Computed values

We ran DFT (r2SCAN) on a substitutional aluminum impurity at the hafnium site adjacent to a substitutional magnesium impurity at the hafnium site (Al_Hf–Mg_Hf) in ferroelectric orthorhombic HfO₂ (remark: the host may rearrange around Al_Hf–Mg_Hf(-1); the host may rearrange around Mg_Hf(0)) and found that its binding energy ((Al_Hf-Mg_Hf) (q = -1) formed from Al_Hf (q = -1) + Mg_Hf (q = 0), positive = bound) is 1.17 eV.

We ran DFT (r2SCAN) on a (101)-oriented Y₅Al surface [P4/mmm, tetragonal] (outermost layer Y, subsurface YAl) and found that its work function is 3.3 eV.